* Ta2Nb2CN3 (C2/m): MACE-MPA-0 (machine-learned potential) atomic volume 10.9 Å3/atom